When SrB3C3 clathrate is calculated with r2SCAN meta-GGA, the density of B p states at the Fermi level is 0.046 per eV per atom of any kind.